Calculated properties

monoclinic cobalt diantimonide by DFT-r2SCAN → colour CIELAB (L*) 79, colour CIELAB (a*) 0.00, colour CIELAB (b*) -2, colour CIELAB (C*) 2
Sc7As2Te2 in Imm2 by DFT-r2SCAN → colour CIELAB (L*) 66, colour CIELAB (a*) 1, colour CIELAB (b*) 4, colour CIELAB (C*) 5
TaNbB in Cmcm, #63 by DFT-r2SCAN → colour CIELAB (L*) 76, colour CIELAB (a*) 0.00, colour CIELAB (b*) 2, colour CIELAB (C*) 2
BaSrCu2 in P63mc by r2SCAN+rVV10 → colour CIELAB (L*) 82, colour CIELAB (a*) 4, colour CIELAB (b*) 16, colour CIELAB (C*) 16
Zr4Ru7As6 in Im-3m, #229 by DFT-r2SCAN → colour CIELAB (L*) 77, colour CIELAB (a*) -4, colour CIELAB (b*) -2, colour CIELAB (C*) 4
La6ZnN2 in I4/mmm, #139 by r2SCAN+rVV10 → colour CIELAB (L*) 82, colour CIELAB (a*) 1, colour CIELAB (b*) 10, colour CIELAB (C*) 10
YNiCuAl in R3m by DFT-r2SCAN → colour CIELAB (L*) 79, colour CIELAB (a*) -1, colour CIELAB (b*) 0.00, colour CIELAB (C*) 1
Ca2Pt3Al9 in Cmcm, #63 by DFT-r2SCAN → colour CIELAB (L*) 78, colour CIELAB (a*) -1, colour CIELAB (b*) -1, colour CIELAB (C*) 2
ScZr2Ru in Immm by DFT-r2SCAN → colour CIELAB (L*) 79, colour CIELAB (a*) -2, colour CIELAB (b*) 2, colour CIELAB (C*) 3
Au8Zn2Sn in C2/m, #12 by DFT-r2SCAN → colour CIELAB (L*) 87, colour CIELAB (a*) 0.00, colour CIELAB (b*) 10, colour CIELAB (C*) 10
La2Ir4GeSb3 in P-4m2, #115 by DFT-r2SCAN → colour CIELAB (L*) 71, colour CIELAB (a*) 2, colour CIELAB (b*) -1, colour CIELAB (C*) 2
Ca3ScMg4 in P4/mmm by DFT-r2SCAN → colour CIELAB (L*) 79, colour CIELAB (a*) 2, colour CIELAB (b*) 1, colour CIELAB (C*) 2
Ca2AuZn6 in P-3m1, #164 by DFT-r2SCAN → colour CIELAB (L*) 90, colour CIELAB (a*) 0.00, colour CIELAB (b*) 4, colour CIELAB (C*) 4
Ho5Tl3 in I4/mcm, #140 by DFT-r2SCAN → colour CIELAB (L*) 72, colour CIELAB (a*) 8, colour CIELAB (b*) 16, colour CIELAB (C*) 17
RbAu3Tl4 in P4/mmm, #123 by DFT-r2SCAN → colour CIELAB (L*) 77, colour CIELAB (a*) 4, colour CIELAB (b*) -3, colour CIELAB (C*) 5
Cu2RhSn in P4/mmm, #123 by DFT-r2SCAN → colour CIELAB (L*) 75, colour CIELAB (a*) 6, colour CIELAB (b*) -3, colour CIELAB (C*) 7